DFT results

Formula, Space group, Case, Method, Remark, Result
Mg₃Be₃NiO₈, #12, -, SCAN, -, hole conductivity effective mass (directional harmonic mean) 1.262 m0
CsTlZn2Sb2, P-3m1, -, PBEsol+U, -, hole conductivity effective mass (directional harmonic mean) 0.323 m0
LiLuNiGe, #216, -, DFT-r2SCAN, -, hole conductivity effective mass (directional harmonic mean) 0.266 m0
lutetium oxide bromide, #166, "2D sheet, 2 layers", rVV10, -, hole conductivity effective mass (directional harmonic mean) 1.161 m0
Pb₄S₃Se, #11, -, DFT-PBEsol, doubtful, hole conductivity effective mass (directional harmonic mean) 0.118 m0
Cu₂HgSiTeS₃, #8, -, DFT-PBEsol, doubtful: the gap is so narrow that the bands may be inverted, hole conductivity effective mass (directional harmonic mean) 0.665 m0
La₄N₂O₃, #12, -, DFT-PBEsol, -, hole conductivity effective mass (directional harmonic mean) 1.286 m0; polycrystalline shear modulus in the Voigt-Reuss-Hill approximation 37.20 GPa; E_Hill 98.44 GPa; ν (Hill average) 0.323; longitudinal sound velocity v_l (polycrystalline) 4.793 km s⁻¹
La₂YScO₆, #14, -, DFT-r2SCAN, -, hole conductivity effective mass (directional harmonic mean) 1.871 m0
InAl₃As₂Sb₂, #160, -, MS-PBEl, -, hole conductivity effective mass (directional harmonic mean) 0.192 m0
AuGaSe₂, #33, -, DFT-PBEsol, -, hole conductivity effective mass (directional harmonic mean) 0.989 m0
Sb₄SiSe₄S₄, #44, -, DFT-r2SCAN, doubtful, hole conductivity effective mass (directional harmonic mean) 0.574 m0
Cd₂ZnS₂Te, #44, -, SG4, doubtful, hole conductivity effective mass (directional harmonic mean) 0.198 m0
uranyl metaborate, #15, -, PBEsol+U+D4, "doubtful: differences from other cells or methods may come from unequal k-meshes, smearings or other settings", hole conductivity effective mass (directional harmonic mean) 2.233 m0
InAl₂As₃, #9, -, DFT (LDA), -, hole conductivity effective mass (directional harmonic mean) 0.153 m0
BaSrAg₄Sn₂S₄Se₄, #3, -, SCAN+rVV10, -, hole conductivity effective mass (directional harmonic mean) 0.406 m0
RbKCu₂H₄, #216, -, DFT-r2SCAN, -, "hole conductivity effective mass (directional harmonic mean) 0.696 m0; ν (Hill average) 0.252; longitudinal sound velocity v_l (polycrystalline) 4.458 km s⁻¹; speed of sound (shear waves, polycrystal) 2.568 km s⁻¹; Debye temperature from elastic wave velocities 351.2 K"
SnPS₃, #148, "2D sheet, 1 layer", DFT (LDA), -, hole conductivity effective mass (directional harmonic mean) 8.692 m0
Cs₂TiClBr₅, #107, -, DFT (LDA), doubtful, hole conductivity effective mass (directional harmonic mean) 1.441 m0
Ga3AlSeTe5, Cm, -, r²SCAN+rVV10, -, hole conductivity effective mass (directional harmonic mean) 0.678 m0
chromium disulfide, #160, "2D sheet, 2 layers", rMGGAC, -, hole conductivity effective mass (directional harmonic mean) 2.277 m0
Ba4Si2Te7S, Pm, -, TASK, -, hole conductivity effective mass (directional harmonic mean) 1.006 m0
Mg₂CdZnTe₄, #8, -, DFT-HSE06, -, hole conductivity effective mass (directional harmonic mean) 0.400 m0
Ga6Te3SeS2, Cm, -, r²SCAN+D3(BJ), -, hole conductivity effective mass (directional harmonic mean) 0.424 m0
CsLaTeS, P1, -, DFT-r2SCAN, -, hole conductivity effective mass (directional harmonic mean) 0.804 m0; energy relative to the composition-weighted average of CsLaS₂ and CsLaTe₂ in their R3̄m forms 26.67 meV/atom